Simulation summary

DFT (r2SCAN) run on orthorhombic LaLuO3 finished: mean α_L (1000 K) = 8.7 ppm/°C, mean α_L (1300 K) = 8.8 ppm/°C